stannite CuZn2InS4 (space group I-42m, #121), at T = 600 K by r2SCAN => median heat-carrier MFP 88 nm, median heat-carrier speed 2.6 km/s, median relaxation time τ of the heat carriers 34 ps
Y2WO6 (space group P2_12_12_1, #19), at T = 300 K by r2SCAN => median heat-carrier MFP 48 nm, median heat-carrier speed 2.8 km/s, median relaxation time τ of the heat carriers 15 ps
KNaSi2O5 (space group P2_1/c, #14), at T = 300 K by r2SCAN => median heat-carrier MFP 9.6 nm, median heat-carrier speed 2.7 km/s, median relaxation time τ of the heat carriers 4.1 ps
La3ONS2 (space group C2/m, #12), at T = 600 K by r2SCAN => median heat-carrier MFP 22 nm, median heat-carrier speed 2.4 km/s, median relaxation time τ of the heat carriers 8.4 ps
Nb3Se4 (space group P6_3/m, #176), at T = 600 K by r2SCAN => median heat-carrier MFP 18 nm, median heat-carrier speed 2.2 km/s, median relaxation time τ of the heat carriers 7.6 ps
Sr3CaMn2O8 (space group P4mm), at 300 K by r²SCAN+U => median heat-carrier MFP 20 nm, median heat-carrier speed 3.6 km/s, median relaxation time τ of the heat carriers 4.9 ps
O3-NaRhO2 (space group R-3m, #166), at T = 600 K by r2SCAN => median heat-carrier MFP 28 nm, median heat-carrier speed 3.8 km/s, median relaxation time τ of the heat carriers 7.0 ps
TeO3 (space group Pnna, #52), at T = 300 K by r2SCAN => median heat-carrier MFP 130 nm, median heat-carrier speed 3.0 km/s, median relaxation time τ of the heat carriers 39 ps
Pr3Au3Sb4 (space group I-43d), at 300 K by r²SCAN+rVV10 => median heat-carrier MFP 57 nm, median heat-carrier speed 2.0 km/s, median relaxation time τ of the heat carriers 24 ps
KPt2Se3 (space group R-3m), at 600 K by r²SCAN+rVV10 => median heat-carrier MFP 29 nm, median heat-carrier speed 1.7 km/s, median relaxation time τ of the heat carriers 16 ps
Gd3ZnAlS7 (space group P6_3, #173), at T = 600 K by r2SCAN => median heat-carrier MFP 12 nm, median heat-carrier speed 2.0 km/s, median relaxation time τ of the heat carriers 5.1 ps
BaZn(CO3)F2 (space group P6_3/m, #176), at T = 300 K by r2SCAN => median heat-carrier MFP 12 nm, median heat-carrier speed 2.4 km/s, median relaxation time τ of the heat carriers 4.3 ps